Simulation summary

Ag at the Σ9 (114)[1-10] symmetric tilt grain boundary in bcc Mo, substituting on the most open Mo site, one solute atom per 0.84 nm² / r²SCAN (remark: this method missed its lab check) / segregation energy from a substitutional site in bulk Mo (negative if bound) -1.36 eV